Calculated properties

DFT (PBEsol) gives Mo3Ru6Co in P3m1 a ΔE_f of 0.11 eV atom⁻¹.
DFT-LDA predicts that Cu4C2N3F3 in P-62m has a ΔE_f of 0.14 eV atom⁻¹.